{"compound": "Os₂O₂BrCl₃", "space_group": "No. 5", "method": "RPA@r²SCAN", "mixing enthalpy with respect to Immm OsOCl₂ and Immm OsOBr₂ [meV atom⁻¹]": -11.37}